{"compound": "Mn₂VO₆", "space_group": "P4̄2₁m, no. 113", "method": "r2SCAN+U", "largest atomic moment [μB]": 2.67, "magnetisation [T]": 0.00, "lead of parallel spins over the best other order [meV per magnetic atom]": -6}